DFT results

| crystal | symmetry | system | theory | remark | result |
|---|---|---|---|---|---|
| F-43m SiGe host with gallium incorporated at 0.926% of the silicon lattice positions (2.2×10²⁰ cm⁻³) | - | ordered alloy, periodic array of neutral dopants, at the undoped r2SCAN lattice, no spin-orbit coupling | r2SCAN | not checked against measurements | Fermi energy below the valence band edge for jellium doping of the pure host to the same hole density 0.137 eV |
| hydroxyl-covered monoclinic ZrO$_{2}$(-111) with a bridging OH density of 4.5 × 10¹⁴ cm⁻² | - | intact adsorbed RuO4, coverage 0.75 per nm² | r2SCAN on r2SCAN+rVV10 geometries | a bond of the surface opens | ΔE$_{vac}$ relative to the adsorbate-free surface 0.45 eV |
| otherwise clean Si(001)-2×1 | - | reaction SiHCl* → SiH* + Cl* (decomposition of an adsorbed fragment; the group's Cl moves to a surface Si atom that is two bonds from its site) bridging the two atoms of one dimer (Si and Si), 2.36 nm² cell | r2SCAN+rVV10 | - | new Cl-Si bond length in the product 2.09 Å |
| dissociation of adsorbed HCOOH into adsorbed CHOH and O on Ru(0001) | - | - | optB88-vdW//rev-vdW-DF2 | the same calculation in rev-vdW-DF2 missed its lab check | activation energy from the adsorbed reactant 0.63 eV; apparent activation energy relative to the gas-phase reactant -0.23 eV |
| aqueous cleavage of the In-O bond of In(OH)2(H2O)-OGa(OH)2(H2O) (a cluster model of an oxide of In, Ga, Zn or Sn, such as IGZO or ITO) by HF with H3O⁺ | - | 3 further explicit waters, etchant at 1 mol/L, its parts already together, an alternative to the lowest path found, a path on which the metal first binds the new group | LC-ωPBE-D3(BJ)/SMD//B3LYP-D4 | this method missed its lab check; the metal has fewer neighbors than in many solids, so may react far more easily than its film; the metal may hold too few waters; ωB97M-V's barriers on metals are below measured ones; forms with a further bridge, which can be much lower, were left out | effective activation Gibbs energy at 25 °C (maximum rise above the lowest preceding minimum, reactants included) 52.1 kJ mol⁻¹ |
| amorphous Si3N4 with 4.3 NH2 and 4.3 NH per nm² | - | reaction C6H5S* + H* → PhSH at a full inhibitor layer of benzenethiol (bound by PhSH + NH2* → C6H5S* + NH3; 3.4 per nm²), 1.16 nm² cell | transition-state theory on ωB97M-V//r2SCAN+rVV10 | r2SCAN+rVV10 missed its lab check on layers' densities and losses; from a constrained structure, not a true saddle; its edge-sharing tetrahedra may be unusually reactive; one patch of a glass that a learned potential made; the slab has a lower form; with estimated vibrations | Arrhenius parameter E$_{a}$ for the forward rate constant at 250 °C 3.01 eV; log10[k₊ (s⁻¹)] for the forward reaction at 250 °C -15.5; log10 of the reverse rate constant in s⁻¹ at 250 °C 11.1 |
| adsorbed H$_{2}$O on Ir(111) with preadsorbed O at 5.8 atoms/nm² | - | 1.03 nm² cell | RPBE//rev-vdW-DF2 | the same calculation in rev-vdW-DF2 missed its lab check on clean surfaces | surface binding energy of the adsorbate, E$_{b}$ (negative if bound) -0.27 eV; ΔΔE_ads vs. clean surface (positive = weaker binding) -0.19 eV |
| coherent epitaxial W film on Ir(111) | - | - | rev-vdW-DF2 | the same calculation in r2SCAN+rVV10 missed its lab check on wetting | layer 1 addition energy per atom, relative to the equilibrium bulk metal (negative: wets) 0.15 eV; energy cost per atom of growing monolayer 2 from strain-free bulk metal 0.34 eV; energy cost per atom of growing monolayer 3 from strain-free bulk metal 0.44 eV; areal energy cost of depositing the first monolayer from the bulk metal (negative if favorable) 0.37 J/m^2; average energy per atom to desorb the whole first monolayer as free atoms 8.58 eV; energy change per atom on swapping the first monolayer with the substrate's outermost layer -0.96 eV |
| tetragonal titanium trialuminide | I4/mmm | vacancy-assisted Au migration, on Al's site, paired with a vacancy of Al | r2SCAN | - | Bader charge on Au at the saddle point -1.85 e; μ(Au) at the transition state 0.0 μ_B; relaxation volume at the saddle point -0.1 Å³; minimum Au-Al distance at the transition state 2.60 Å; minimum Au-Ti distance at the transition state 2.68 Å |
| gas-phase ion-pair formation e⁻ + Nb(NtBu)Cl2 → NbCl2⁻ + NtBu⁺ (rearranged) + e⁻ | - | - | PBE0-D3(BJ)//ωB97X-D3(BJ) | not checked against measurements; a ground state's spin is unsure | thermochemical threshold at 0 K 10.06 eV |
| aqueous conversion of [NbO(OH)4(H2O)]⁻ (distorted octahedral, singlet) to [NbO2(OH)2]⁻ (tetrahedral, singlet) | - | balanced by liquid water | LC-ωPBE-D3(BJ)/SMD//B3LYP-D4 with no outer waters | not checked against measurements | Gibbs energy change under standard-state conditions at 25 °C -1.4 kJ mol⁻¹ |
| hydroxylated monoclinic HfO2(-111), with 2.3 terminal OH and 2.3 bridging OH per nm² | - | Si atom (in Cl3Si; bonded to 3 Cl, and to 2 O of the surface) of the adsorbed product of the step O-H* + SiCl4 → O-SiCl3* + HCl, coverage 0.76 per nm² | r2SCAN ΔSCF on r2SCAN+rVV10 geometries | not checked against measurements; the product may have lower forms | Si 2p3/2 binding energy shift relative to Si bonded to 4 Cl in gas-phase SiCl$_{4}$ -2.51 eV; Si 2p3/2 XPS shift due to initial-state effects, relative to Si with 4 bonded Cl neighbors in SiCl$_{4}$ vapor -1.25 eV; final-state term of ΔBE(Si 2p3/2) vs. gas-phase SiCl$_{4}$ (reference Si bonded to 4 Cl) -1.26 eV |